According to r2SCAN, ordered K₀.₅Na₀.₅Sr₀.₅Ca₀.₅Br₃ (space group R3) has a cell volume per atom of 34.9 A^3/atom. According to LDA, a neutral H interstitial in WSTe (space group P-6m2) (24-atom cell) has a calculated occupied-unoccupied gap of 0.000 eV. At the PBEsol+D3 level, the (010) surface of Ag2CdGeSeTe3 (space group Cm) (4.4 Å film) shows an electron affinity χ of 3.77 eV. At the LDA level, the (110) surface of InAl5 (space group P4/mmm) (10.4 Å film) shows an electronic density of states near the Fermi level (within about 0.2 eV) of 0.445 states/eV per atom. At the HSE06@PBE level, Cs₃Cl₂Br (space group P-3m1) shows a calculated minimum direct band gap of 5.670 eV. At the N12 level, the (1 0 0) facet of MgY₄In₃ (space group I4/mmm) (10.5 Å thin film) shows a WF of 3.37 eV. According to PBEsol, the (110) surface of PtSi2 (space group Pnnm) (12.3 Å film) has a surface energy of 1.42 J m⁻². At the HSE06 level, neutral antisite Si on the Ge sublattice (site 4 of 7) in Ge₇Si₂C₃ (space group Cm) (36-atom cell, chemical potentials of the pure elements) (remark: doubtful: it includes the strain energy of another functional's geometry) shows an E_f of -0.54 eV.